CPb3 (Pmmn) by OFR2 => density of electronic states g(E) within roughly 0.4 eV on either side of the Fermi level 0.453 states/eV per atom
NiPtAl2O8 (Pmmm) by r2SCAN+SOC => density of electronic states g(E) within roughly 0.4 eV on either side of the Fermi level 0.458 states/eV per atom